At the DFT (LDA) level, cubic Al4 Cd1 Mn1 O8 (space group F-43m) shows a net magnetization of 0.36 Bohr magnetons per atom.
At the PBEsol+D3(BJ) level, a neutral phosphorus monovacancy (V(P)) in tetragonal Cd1 Cs2 Mg1 P2 (space group P-4m2) (24 atoms/cell) shows a calculated electronic gap between occupied and empty levels of 0.000 eV.